Computed values

r2SCAN meta-GGA run on TaAu6Sb (space group P4/mmm), same cell size and shape as TaPd6Sb finished: density of states within about 0.2 eV of the Fermi level = 0.585 states/eV per atom, shear modulus (Hill average) = 32.03 GPa, Young's modulus (Hill average) = 92.94 GPa, elastic constant C11 = 354.8 GPa, elastic constant C12 = 308.2 GPa, elastic constant C13 = 294.7 GPa
rev-vdW-DF2 run on Mo2Al3 (space group I4/mmm) (remark: doubtful) finished: density of states within about 0.2 eV of the Fermi level = 0.529 states/eV per atom
DFT (PBEsol) run on RuAg2CuO4 (space group P2/m), same cell size and shape as FeAg2CuO4 finished: density of states within about 0.2 eV of the Fermi level = 0.475 states/eV per atom, spin polarisation near the Fermi level = 1.49 %, largest spin moment on one atom = 1.052 μB
AM05 run on Pb2RuTaO6 (space group P4/mmm), (110)-plane biaxial strain: -2% finished: density of states within about 0.2 eV of the Fermi level = 0.397 states/eV per atom, spin polarisation near the Fermi level = -15.41 %, largest spin moment on one atom = 0.433 μB
DFT-LDA run on Hf4MgC2As (space group P-6m2), under uniaxial strain of +1.6% in the [0001] direction finished: density of states within about 0.2 eV of the Fermi level = 0.624 states/eV per atom
DFT-LDA run on Cd2HgSSe2 (space group P-3m1) finished: density of states within about 0.2 eV of the Fermi level = 0.368 states/eV per atom
DFT-LDA run on ZrAl6 (space group Fm-3m) (remark: doubtful) finished: density of states within about 0.2 eV of the Fermi level = 0.468 states/eV per atom
vdW-DF-C09 run on CaBe2Ge2-type YIr2Si2, uniaxial [001] strain of +2.4%, laterally clamped finished: density of states within about 0.2 eV of the Fermi level = 0.540 states/eV per atom
LDA (VWN) run on Cu3Ga (space group Fm-3m), same cell size and shape as Co3Ga finished: density of states within about 0.2 eV of the Fermi level = 0.256 states/eV per atom, mean Fermi velocity = 12.03 10⁵ m/s
HSE06 hybrid DFT run on Ag2AuSb4 (space group C2/m), +1% biaxial strain in the (001) plane, other dimensions held (remark: doubtful: a control may not isolate what it is meant to, or may not be quite as described) finished: density of states within about 0.2 eV of the Fermi level = 0.422 states/eV per atom
r2SCAN+rVV10 run on PrMo2Si2C (space group P4/mmm), (001)-plane biaxial strain: -2.25% finished: density of states within about 0.2 eV of the Fermi level = 0.471 states/eV per atom, energy relative to the unstrained cell = 24.41 meV/atom, mean in-plane stress, positive in tension = -11.13 GPa
DFT (PBEsol) run on TaOsAgO6 (space group P312), (0001)-plane biaxial strain: +2% finished: density of states within about 0.2 eV of the Fermi level = 0.465 states/eV per atom, spin polarisation near the Fermi level = 25.30 %, largest spin moment on one atom = 1.177 μB, energy relative to the unstrained cell = 7.299 meV/atom, mean in-plane stress, positive in tension = 4.977 GPa
DFT (PBEsol) run on V3Co2 (space group C2/c) finished: density of states within about 0.2 eV of the Fermi level = 1.276 states/eV per atom
HSE12 run on OsNi6Cu (space group P4/mmm) finished: density of states within about 0.2 eV of the Fermi level = 0.498 states/eV per atom
DFT (PBEsol) run on nickeline (NiAs) (space group P63/mmc), -1.5% biaxial strain in the (10-10) plane finished: density of states within about 0.2 eV of the Fermi level = 0.574 states/eV per atom, mean Fermi velocity = 5.374 10⁵ m/s, energy relative to the unstrained cell = 3.422 meV/atom, mean in-plane stress, positive in tension = -2.720 GPa
OFR2 run on Hf2MnCo3 (space group R-3m) finished: density of states within about 0.2 eV of the Fermi level = 1.093 states/eV per atom, spin polarisation near the Fermi level = -3.51 %, largest spin moment on one atom = 2.307 μB
MGGAC run on Rh2Ag (space group P-3m1), same cell size and shape as Rh2Pd finished: density of states within about 0.2 eV of the Fermi level = 1.042 states/eV per atom, mean Fermi velocity = 4.020 10⁵ m/s
rev-vdW-DF2 run on SbSe2 (space group P-3m1) finished: density of states within about 0.2 eV of the Fermi level = 0.605 states/eV per atom, mean Fermi velocity = 5.389 10⁵ m/s, energy relative to the C2/m structure = 54.53 meV/atom
WC run on Pt3S3TeSe2 (space group Cm), (001)-plane biaxial strain: -0.8% finished: density of states within about 0.2 eV of the Fermi level = 0.194 states/eV per atom
DFT-LDA run on Mg6Ni2Ag (space group P-3m1) finished: density of states within about 0.2 eV of the Fermi level = 0.456 states/eV per atom
vdW-DF3-opt2 run on W3Ir (space group Pm-3n) finished: density of states within about 0.2 eV of the Fermi level = 0.985 states/eV per atom
DFT-LDA run on Co2RhNi2Al5 (space group P4mm) (remark: doubtful) finished: density of states within about 0.2 eV of the Fermi level = 0.595 states/eV per atom, largest spin moment on one atom = 0.038 μB
r2SCAN meta-GGA run on ZrTaGa4 (space group P6/mmm) finished: density of states within about 0.2 eV of the Fermi level = 0.778 states/eV per atom
rMS-RPBEl run on Y5SiS4 (space group I4/m) finished: density of states within about 0.2 eV of the Fermi level = 0.350 states/eV per atom
DFT (PBEsol) run on Mg2Sc2Ti (space group I4/mmm) finished: density of states within about 0.2 eV of the Fermi level = 0.871 states/eV per atom
HSE06 hybrid DFT run on MnFe6Ge (space group P-6m2), under uniaxial strain of +2.4% in the [11-20] direction (remark: doubtful: the cells may differ in a second way, such as a distortion that only some of them made, so their differences needn't come from the stated change) finished: density of states within about 0.2 eV of the Fermi level = 0.305 states/eV per atom
r2SCAN meta-GGA run on ordered In0.5Ga0.5As0.5Sb0.5 (space group P4/mmm), under an applied pressure of 1 GPa finished: density of states within about 0.2 eV of the Fermi level = 0.534 states/eV per atom, mean Fermi velocity = 8.291 10⁵ m/s
GW (G0W0 from PBEsol) run on rock-salt ScSe (space group Fm-3m) finished: density of states within about 0.2 eV of the Fermi level = 0.570 states/eV per atom, mean Fermi velocity = 7.150 10⁵ m/s
DFT-LDA run on TaPd2Cu (space group P4/mmm) finished: density of states within about 0.2 eV of the Fermi level = 0.582 states/eV per atom, mean Fermi velocity = 4.627 10⁵ m/s
HSE06 hybrid DFT run on Ni3InSn2 (space group P6/mmm) finished: density of states within about 0.2 eV of the Fermi level = 0.201 states/eV per atom
r2SCAN meta-GGA run on Ba2Pt4GeSb3 (space group P-4m2), (110)-plane biaxial strain: +2.4% (remark: doubtful) finished: density of states within about 0.2 eV of the Fermi level = 0.551 states/eV per atom
r2SCAN+D3(BJ) run on BaCu2Ga (space group R-3m) finished: density of states within about 0.2 eV of the Fermi level = 0.477 states/eV per atom, mean Fermi velocity = 6.014 10⁵ m/s